{"formula": "Be", "sg": "P63/mmc, hexagonal", "xc": "DFT (PBE)", "bulk resistivity × MFP, c direction [10⁻¹⁶ Ω m²]": 25.12}